DFT results

B3LYP run on Ga7AlN5P3 [Pm], neutral Ga vacancy defect (site 1 of 7), supercell size: 32 atoms (remark: doubtful: the moment doesn't fit the electron count, so bands are partly filled on this k-mesh) finished: theoretical HOMO-LUMO energy gap ΔE_HL = 0.000 eV, total magnetic moment per cell = 0.750 μB, largest on-site spin moment = 0.392 μB